crystal, system, functional, remark, "log10 of the Eyring rate per bond in s⁻¹ (80 °C, 1 mol/L of etchant)"
"the aqueous cleavage of the Sn-O bond of Sn(OH)3-OGa(OH)2(H2O) (a cluster model of an oxide of In, Ga, Zn or Sn, such as IGZO or ITO) by HF2⁻", "3 further explicit waters, etchant at 1 mol/L, a path on which the metal first binds the new group", r2SCAN-D4/SMD//B3LYP-D4, "this method missed its lab check; the change with temperature is unreliable; the metal has fewer neighbors than in many solids, so may react far more easily than its film; the metal may hold too few waters; ωB97M-V's barriers on metals are below measured ones; forms with a further bridge, which can be much lower, were left out", 6.2